DFT results

We ran LDA on hafnium zirconium tin oxide (Hf2ZrSnO8) in #47 (remark: doubtful: it includes the strain energy of another functional's geometry) and found that its formation energy is -3.36 eV per atom.